ZrGaSe [P4/nmm] | r²SCAN-L | density of states within about 0.4 eV of the Fermi level: 0.507 states/eV per atom
MgPt5Pd2 [I4/mmm], (100) surface, 5.8 Å film | r²SCAN+SOC (remark: doubtful: it includes the strain energy of another functional's geometry) | surface energy: 2.02 J/m2
tetragonal V₅Mo₄Rh(101) [#123], slab thickness = 8.9 Å | HSE06 | work function: 3.54 eV
Cu2Sb-type manganese aluminum germanide, point defect Zn_{Ge}, 1 out of 8 | r2SCAN | lattice constant a: 3.834 Å | lattice constant c: 6.003 Å | mean distance from the doped site to its 9 nearest neighbours: 2.586 Å | change in volume per atom: -0.825 %
tetragonal Ti₂Ir [#139] | mBEEF | density of states within about 0.2 eV of the Fermi level: 0.401 states/eV per atom | mean Fermi velocity: 4.521 10⁵ m/s
orthorhombic MgZn₂O₃ [#20], point defect Cu_{Mg}, 1 out of 8 | HSE06 (remark: doubtful: it includes the strain energy of another functional's geometry) | substitution energy: 4.66 eV
HfZrB4 [P6/mmm], (11-20) surface, 6.3 Å film | r2SCAN | density of states within about 0.2 eV of the Fermi level: 0.368 states/eV per atom
trigonal GePbC(112̄0) [#164], slab thickness = 3.9 Å | LDA | calculated band gap: 0.00 eV
Ti4AuZn [P4/mmm], W substituting for Ti (next to 8 Ti and 4 Zn), 1 in 16 | rVV10 (remark: doubtful: it includes the strain energy of another functional's geometry) | substitution energy: 1.08 eV
monoclinic Cs₄CuAgAs₂ [#12] | PBEsol | mean electron effective mass: 0.39 m_e
trigonal W₂MoSiC₄ [#156] | PBEsol+DMFT | largest lasting moment of a d shell in the paramagnet: 0.202 μB | largest instantaneous moment of a d shell: 1.766 μB
ScGaAlN3 [Cmc21] | DD-r²SCANH | calculated widest gap near the Fermi level: 4.736 eV | calculated gap between filled and empty levels: 4.736 eV
Sr5InGa5 [P-6m2], neutral He interstitial, 33-atom cell | HSE06 | density of states within about 0.4 eV of the Fermi level: 0.431 states/eV per atom
cubic Ba₂OsInO₆ [#225], point defect v_{O}×, cell size N_atoms = 40 | PBEsol (remark: not the ground state) | calculated gap between filled and empty levels: 0.182 eV
cubic Sr₂ZrAlO₆ [#225], vanadium substituting for Zr, 1 out of 4 | OFR2 | density of states within about 0.4 eV of the Fermi level: 0.403 states/eV per atom
orthorhombic SrO₂ (strontium peroxide) [#71], (100) surface, slab thickness = 10.5 Å | PBEsol+D3(BJ) (remark: doubtful: it includes the strain energy of another functional's geometry) | surface energy: 1.07 J/m2